Simulation summary

Na3BiPu2Se6 (C2/m) / r2SCAN+rVV10 / magnetic moment 0.00 μB/atom